First-principles data

Within r2SCAN+rVV10//rev-vdW-DF2, Co2Si (Pnma) (remark: only collinear orders in a small cell were searched) is found to have a net magnetic moment per formula unit of 1.53 μB and a largest atomic moment of 1.02 μB.
Within PBE0-D3(BJ)//ωB97X-D3(BJ), the gas-phase ion-pair formation e⁻ + CoCp(N2) → Co(N2)⁺ + Cp⁻ + e⁻ (remark: not checked against measurements) is found to have a thermochemical threshold energy at 0 K of 8.69 eV.